Ge at the (10-12)[1-210] symmetric tilt grain boundary in hcp Ru (one solute atom per 0.69 nm²) was studied in r²SCAN (remark: this method missed its lab check), where its impurity segregation energy from substitutional solution in bulk ruthenium, energetically most favourable site (negative if bound) equals -0.83 eV.